a-Al2O3 (7.2 OH/nm²), reaction C4H10O3P* + H* → BuPO3H2 at a full inhibitor layer of butylphosphonic acid (bound by BuPO3H2 + OH* → PC4H10O3* + H2O; 5.4 per nm²), in-plane cell area 1.11 nm²
functional: HSE06-D3(BJ)//r2SCAN+rVV10
remark: r2SCAN+rVV10 missed its lab check on layers' densities and losses; one patch of a glass that a learned potential made; other bonds change too; the slab has a lower form
reaction energy including product desorption: 1.03 eV

conversion of adsorbed CH2CN and adsorbed oxygen into adsorbed CHCN and adsorbed OH on W(110)
functional: RPBE//rev-vdW-DF2
remark: not checked against measurements
reaction energy E_rxn, non-interacting separate adsorbates: 1.16 eV

the reaction Ru(chd)(CO)2* → Ru(CO)2* + chd* on Ru/Si-terminated CsCl-type RuSi(110), chd: 1,3-cyclohexadiene
functional: RPBE//rev-vdW-DF2
remark: this method puts whole depositions too far uphill
reaction energy E_rxn, non-interacting separate adsorbates: 0.23 eV

splitting of adsorbed SiI3N(CH3)2 into adsorbed SiI2N(CH3)2 and one iodine adatom on the silicon-terminated (210) face of TiSi (axis lengths b < c < a)
functional: rev-vdW-DF2
remark: not checked against measurements
reaction energy E_rxn, non-interacting separate adsorbates: -1.78 eV

amorphous Si3N4 with 4.3 NH2 and 4.3 NH per nm², reaction N-H* + TiBr4 → N-TiBr3* + HBr, 1.16 nm² cell
functional: r2SCAN+rVV10
remark: not checked against measurements; its edge-sharing tetrahedra may be unusually reactive; one patch of a glass that a learned potential made; the adsorbed by-product has given its proton to another atom; the slab has a lower form
final-state energy with products adsorbed, relative to reactants at infinite separation: -1.10 eV
E_des of the gaseous product: 0.78 eV

bare ZrO2(-111) in the monoclinic phase, reaction HfCl3* → HfCl2* + Cl* (further dissociation; following HfCl4 → HfCl3* + Cl*; the grafted Hf is bonded to two O of the surface), in-plane supercell area 1.33 nm²
functional: RPBE//r2SCAN+rVV10
remark: not checked against measurements
reaction energy: 0.74 eV
reaction energy to the product at the most stable site found: 0.62 eV

elementary step C2H4_ad → 2 CH2_ad on Si-terminated NiSi2(111)
functional: RPBE//rev-vdW-DF2
remark: not checked against measurements
reaction energy E_rxn, non-interacting separate adsorbates: 1.06 eV

the reaction RuCp(CO)2* → Ru(CO)2* + (Cp)* on Ru(10-15)
functional: RPBE//rev-vdW-DF2
remark: this method puts whole depositions too far uphill
reaction energy E_rxn, non-interacting separate adsorbates: -0.33 eV

*AlH(CH3)2F → *AlH(CH3)F + *CH3 on the Al-terminated (100) facet of RuAl
functional: optB88-vdW//rev-vdW-DF2
remark: this method puts whole depositions too far uphill
reaction energy E_rxn, non-interacting separate adsorbates: -0.08 eV

Mo (110), bare, reaction [C5H14NSi]* + GaMe3 → Me* + [C5H14NSi]GaMe2* (GaMe3 = trimethylgallium) at a full inhibitor layer of (dimethylamino)trimethylsilane (bound by SiMe3(NMe2) → SiC5H14N* + ½ H2; 2.0 per nm²), in-plane cell area 1.54 nm²
functional: rev-vdW-DF2//r2SCAN+rVV10
remark: not checked against measurements
final-state energy with products adsorbed, relative to reactants at infinite separation: 0.24 eV

the reaction CHCNC* → CHC* + CN* on Al/Ir-terminated IrAl(110)
functional: RPBE//rev-vdW-DF2
remark: not checked against measurements
reaction energy E_rxn, non-interacting separate adsorbates: -0.39 eV

ligand dissociation Al(N(CH3)2)2I(ad) → Al(N(CH3)2)I(ad) + N(CH3)2(ad) on Al3Ta(110) (Al-terminated)
functional: RPBE//rev-vdW-DF2
remark: this method puts whole depositions too far uphill
reaction energy E_rxn, non-interacting separate adsorbates: 0.09 eV

reaction AlCpI* → Al(Cp)* + I* on Al/Sc-terminated Al3Sc(111)
functional: optB88-vdW//rev-vdW-DF2
remark: this method puts whole depositions too far uphill
reaction energy E_rxn, non-interacting separate adsorbates: -0.14 eV

H-passivated Si(001)-(2×1) with +1.5% biaxial in-plane strain, reaction H* + H* → H2(g) (recombinative desorption) with one atom from each of two neighbouring top atoms that aren't dimerised (SiH-H and SiH-H), in-plane supercell area 2.44 nm²
functional: r2SCAN+rVV10
remark: not checked against measurements
reaction energy including product desorption: 0.24 eV
reaction energy to the adsorbed products, before desorption: 0.22 eV
desorption energy of the gas-phase product: 0.01 eV

a-HfO2 (6.7 OH/nm²), reaction O-[C5H13O2Si]* + Hf(MeCp)2Me(OMe) → O-Hf(MeCp)2(OMe)* + [C5H13O2Si]Me* (Hf(MeCp)2Me(OMe) = methoxo(methyl)bis(methylcyclopentadienyl)hafnium) at a full inhibitor layer of trimethoxy(propyl)silane (bound by Si(nPr)(OMe)3 + H* → SiC5H13O2* + CH4O; 2.5 per nm²), less one molecule per cell,, in-plane cell area 1.19 nm²
functional: optB88-vdW//r2SCAN+rVV10
remark: not checked against measurements; a spectator ligand has slipped on or left its metal; one patch of a glass that a learned potential made
final-state energy with products adsorbed, relative to reactants at infinite separation: -0.25 eV

otherwise H-terminated InN(0001)-(2×2) with N adatoms, reaction NH2* + H* → NH3(g) (recombinative desorption) at an adatom and the nearest rest atom (N-H and In-NH2), in-plane supercell area 1.30 nm²
functional: rev-vdW-DF2//r2SCAN+rVV10
remark: not checked against measurements; a structure isn't fully relaxed
reaction energy including product desorption: 2.42 eV
desorption energy of the gas-phase product: 1.01 eV

a-SiO2 (4.1 OH/nm²), reaction O-[C5H13O2Si]* + RuCp2 → O-Ru(C5H5)* + [C5H13O2Si]C5H5 (RuCp2 = bis(cyclopentadienyl)ruthenium) at a full inhibitor layer of trimethoxy(propyl)silane (bound by Si(nPr)(OMe)3 + H* → SiC5H13O2* + CH4O; 2.8 per nm²), less one molecule per cell,, in-plane cell area 1.45 nm²
functional: optB88-vdW//r2SCAN+rVV10
remark: not checked against measurements; one patch of a glass that a learned potential made; the slab has a lower form
final-state energy with products adsorbed, relative to reactants at infinite separation: 2.52 eV

amorphous WO3 with 4.1 OH per nm² (a model of tungsten's native oxide), reaction O-H* + Ru(dmbd)(CO)3 → O-Ru(CO)3(dmbd·H)* (Ru(dmbd)(CO)3 = tricarbonyl(2,3-dimethylbutadiene)ruthenium), 1.46 nm² cell
functional: rev-vdW-DF2//r2SCAN+rVV10
remark: not checked against measurements; one patch of a glass that a learned potential made
final-state energy with products adsorbed, relative to reactants at infinite separation: -0.70 eV

CH3I* dissociation to CH3* + I* on Si-terminated IrSi(011) (cell axes ordered b < a < c)
functional: optB88-vdW//rev-vdW-DF2
remark: not checked against measurements
reaction energy E_rxn, non-interacting separate adsorbates: -1.70 eV

N2O* dissociation to N2* + O* at the (111) surface of iridium
functional: r2SCAN+rVV10//rev-vdW-DF2
remark: not checked against measurements
reaction energy E_rxn, non-interacting separate adsorbates: -2.50 eV

the reaction SiIOC(CH3)(CHC(CH3)(O))* → SiOC(CH3)(CHC(CH3)(O))* + I* on Si-terminated PtSi(011) (axes b < a < c)
functional: rev-vdW-DF2
remark: not checked against measurements
reaction energy E_rxn, non-interacting separate adsorbates: -0.04 eV

reaction SiBr* + H* → HBr* + Si* on Si-terminated C49-TiSi2(021) (axes a < c < b)
functional: optB88-vdW//rev-vdW-DF2
remark: not checked against measurements
reaction energy E_rxn, non-interacting separate adsorbates: 1.43 eV

the reaction Al(C2H5)2* → Al(C2H5)* + C2H5* on Al/Co-terminated CoAl(110)
functional: rev-vdW-DF2
remark: this method puts whole depositions too far uphill
reaction energy E_rxn, non-interacting separate adsorbates: -0.44 eV

reaction Co(EtCp)* + O* → Co(cyclo[C(CHCH3)CHCHCHCH])* + OH* on Co(0001)
functional: RPBE//rev-vdW-DF2
remark: this method puts whole depositions too far uphill
reaction energy E_rxn, non-interacting separate adsorbates: 1.18 eV

NH3* → NH2* + H* on Al/Ni-terminated NiAl(110)
functional: r2SCAN+rVV10//rev-vdW-DF2
remark: not checked against measurements
reaction energy E_rxn, non-interacting separate adsorbates: 0.07 eV

Cu (111), bare, reaction HfCl4 → HfCl3* + Cl* at a full inhibitor layer of ethanethiol (bound by EtSH → C2H5S* + ½ H2; 6.1 per nm²), in-plane cell area 1.48 nm²
functional: rev-vdW-DF2//r2SCAN+rVV10
remark: not checked against measurements; a product has no bond to the surface, and might desorb; includes a rearrangement of the surface; the inhibitors move aside, over an unknown barrier
final-state energy with products adsorbed, relative to reactants at infinite separation: 0.14 eV

a-TiO2 (4.1 OH/nm²), reaction O-H* + Hf(NMe2)4 → O-Hf(NMe2)3* + HNMe2 (Hf(NMe2)4 = tetrakis(dimethylamido)hafnium) at a full inhibitor layer of 3-hexyne (bound by hexyne + H* → C6H11*; 2.7 per nm²), in-plane cell area 1.46 nm²
functional: HSE06-D3(BJ)//r2SCAN+rVV10
remark: not checked against measurements; one patch of a glass that a learned potential made
E(separated products) − E(separated reactants): -0.35 eV

HfN(100) surface step HfNCl2(a) → HfCl2(a) + N(a) (Hf/N-terminated face)
functional: rev-vdW-DF2
remark: this method puts whole depositions too far uphill; the program warned about an electronic state
reaction energy E_rxn, non-interacting separate adsorbates: 2.39 eV

amorphous Zn2SiO4, reaction Zn-O + H2O → Zn-OH + H-O of one molecule with one Zn-O bond, at one 2.07 Å bond picked as typical, with the attacked Zn bonded to 5 O, and the leaving O to 1 Si and 3 Zn at angles of 96°, 117° and 121° to the bond
functional: r2SCAN on r2SCAN+rVV10 geometries
remark: the same calculation in r2SCAN+rVV10 missed its lab check on reaction energies; a learned potential made the glass; other bonds change too; the search is unsure in glasses with a metal
E(product) − E(empty glass) − E(free molecule): 0.43 eV

Si0.5Ge0.5(100)(2×1) with one H per dimer atom, etch step (*Si)2(*SiH)GeF + HF(g) + H2O(g) → (*Si)(*SiH)GeF2 + *SiH + H2O(g) (HF breaking the Ge-Si back bond, with H2O as the proton's relay), 1.22 nm² cell, Ge site starting with one 1.76 Å bond to F and 2.40, 2.41 and 2.45 Å bonds to Si
functional: HSE06-D3(BJ)//r2SCAN+rVV10
remark: not checked against measurements; one random arrangement of the alloy; other bonds change too
energy of reaction between the separated reactants and the separated products: 0.09 eV
reaction energy from the separated reactants to the adsorbed products, before desorption: -0.24 eV
desorption energy of the volatile product: 0.33 eV

step Cu(CH3N(CH3)CH2CH(CH2)O)* → Cu* + CH3N(CH3)CH2CH(CH2)O* on the Al-terminated θ-CuAl2(001) surface
functional: rev-vdW-DF2
remark: this method puts whole depositions too far uphill; the surface itself rearranges
reaction energy E_rxn, non-interacting separate adsorbates: -0.09 eV

bare NiSi(010), in the setting Pnma, whose b is the shortest axis, reaction Ru(tmm)(CO)3 → Ru(tmm)(CO)2* + CO* (with further changes of bonds; Ru(tmm)(CO)3 = tricarbonyl(trimethylenemethane)ruthenium), 1.13 nm² cell
functional: optB88-vdW//r2SCAN+rVV10
remark: not checked against measurements; other bonds change too; the slab has a lower form
final-state energy with products adsorbed, relative to reactants at infinite separation: -1.77 eV